trigonal ordered Mg₂Sn₁.₅Ge₁.₅O₈ in P3m1 / SCAN / calculated widest gap near the Fermi level 2.925 eV / calculated gap between filled and empty levels 2.925 eV